Computed values

| compound | symmetry | case | method | remark | result |
|---|---|---|---|---|---|
| SnCa4GeS6 | C2/m | - | GGA-PBEsol | - | hole mass (harmonic mean over directions) 0.352 m_e |
| CH3N3O2Se | P-1 | - | DFT-LDA | doubtful | hole mass (harmonic mean over directions) 4.344 m_e |
| In3AgP2Te2 | P-4m2 | - | r²SCAN | doubtful | hole mass (harmonic mean over directions) 0.120 m_e |
| Y6IrO12 | R-3 | - | GGA-PBEsol | - | hole mass (harmonic mean over directions) 2.804 m_e; largest spin moment on one atom 1.546 μB |
| YGeTaO6 | P312 | -3% biaxial strain in the (0001) plane | GGA-PBEsol | - | hole mass (harmonic mean over directions) 1.958 m_e; median energy of the optical transitions 8.760 eV; energy relative to the unstrained cell 24.83 meV/atom; mean in-plane stress, positive in tension -10.86 GPa |
| Al2In3P3As2 | R3m | -2.4% biaxial strain in the (0001) plane | N12 | - | hole mass (harmonic mean over directions) 0.203 m_e |
| Ga4CdS7 | C2/c | - | GGA-PBEsol | doubtful | hole mass (harmonic mean over directions) 0.729 m_e |
| Mg4Se2STe | I-42m | - | GGA-PBEsol | doubtful | hole mass (harmonic mean over directions) 0.672 m_e |
| RbH2I | Pmmn | - | r²SCAN+D3(BJ) | doubtful: it relaxed to a cell whose proportions differ from the given one's by over 8% | hole mass (harmonic mean over directions) 1.844 m_e |
| LiMgRbTe2 | I-4m2 | - | WC | - | hole mass (harmonic mean over directions) 0.756 m_e |
| Cu2InAlO4 | P2/m | - | DFT-LDA | - | hole mass (harmonic mean over directions) 1.143 m_e |
| orthorhombic-II HfO2 | - | - | GGA-PBEsol | - | hole mass (harmonic mean over directions) 1.000 m_e |
| CuLi3Cl6 | R3 | - | r²SCAN | - | hole mass (harmonic mean over directions) 1.212 m_e; largest spin moment on one atom 0.770 μB |
| AgBC4N4 | P-43m | at 6 GPa | HSE | doubtful | hole mass (harmonic mean over directions) 3.491 m_e |
| AgHF2 | P63/mmc | +2.4% biaxial strain in the (0001) plane, other dimensions held | GLLB-SC | doubtful: the differences between the cells may be largely numerical noise or rounding | hole mass (harmonic mean over directions) 4.966 m_e |
| LuNa3Cl6 | R3 | - | PBEsol+SOC | - | hole mass (harmonic mean over directions) 1.400 m_e |